Calculated properties

According to PBE+D3(BJ), a neutral Sb vacancy in Sb2S3 (R-3m) (under +1.5% of biaxial strain in the (0001) plane, 35-atom cell, S-rich) has a formation energy of 1.19 eV.

According to DFT (r2SCAN), a neutral C interstitial in Ti2CSn MAX phase (+1.6% biaxial strain in the (0001) plane of the ordered structure, 32-atom supercell, referenced to the pure elements) (remark: doubtful: it includes the strain energy of another functional's geometry) has a formation energy of 2.72 eV.

At the LAK level, a neutral vacant Hf site in Hf2CSn MAX phase (32-atom supercell, elemental reference states) (remark: doubtful: it includes the strain energy of another functional's geometry) shows a formation energy of 3.28 eV.

At the DFT-PBEsol level, a neutral Cd interstitial in trigonal Cd2Zn2S3Se (P3m1) (32-atom supercell, elemental reference states) shows a formation energy of 2.24 eV.

At the SevenNet-l3i5 (machine-learned potential) level, a neutral N vacancy in Ca2ZnN2 (I4/mmm) (25-atom cell, from the pure elements) shows a formation energy of 1.10 eV.

According to vdW-DF, a neutral vacant S site in trigonal Hf2SSeTe2 (P3m1) (24-atom supercell, elemental reference states) (remark: doubtful: it includes the strain energy of another functional's geometry) has a formation energy of 4.71 eV.

At the DFT (LDA) level, a neutral Mo-on-Ta antisite in TaMoN2 (P-6m2) (36-atom cell, from the pure elements) (remark: doubtful: it includes the strain energy of another functional's geometry) shows a formation energy of 1.35 eV.

According to DFT (r2SCAN), a neutral vacant Sb site in orthorhombic SbTe2I (Pmma) (32-atom supercell, elemental reference states) (remark: doubtful) has a formation energy of 0.79 eV.

According to DFT (LDA), a neutral vacant Os site in tetragonal osmium dioxide (OsO2) (P42/mnm) (24-atom cell, O-rich growth conditions) (remark: doubtful: it includes the strain energy of another functional's geometry) has a formation energy of -2.27 eV.

At the PET-OMAD-S (machine-learned potential) level, a neutral vacant Mo site in orthorhombic W2MoSi6 (C222) (36-atom supercell, elemental reference states) shows a formation energy of 3.03 eV.

According to MACE-MPA-0 (machine-learned potential), a neutral Li antisite on the Nb site (site 1 of 2) in rhombohedral NaLiNb2O6 (R3) (40-atom supercell, elemental reference states) has a formation energy of 11.11 eV.

According to DFT (r2SCAN), a neutral vacant Si site (next to 3 Si and 1 Sn) in trigonal SnGeSi (P3m1) (24-atom supercell, elemental reference states) has a formation energy of 1.78 eV.

According to DFT-PBEsol, a neutral As-on-P antisite (next to 4 Al) in Al7GaP4As4 (Pmm2) (32-atom cell, from the pure elements) (remark: doubtful: it includes the strain energy of another functional's geometry) has a formation energy of 0.23 eV.

According to PET-OMat-S+D3(BJ) (machine-learned potential), a neutral Na antisite on the Br site in rhombohedral Na2ClBr (R-3m) (28-atom supercell, elemental reference states) has a formation energy of 5.36 eV.

According to PET-MAD-S 1.6 (machine-learned potential), a neutral Se antisite on the Te site (site 3 of 8) in a sheet of Bi5SbSeTe8 (30-atom supercell, elemental reference states) has a formation energy of -0.28 eV.

At the PBE+D3(BJ) level, a neutral vacant Sb site (site 1 of 3) in monoclinic BiSb3Se3Te3 (Cm) (30-atom supercell, elemental reference states) shows a formation energy of 1.79 eV.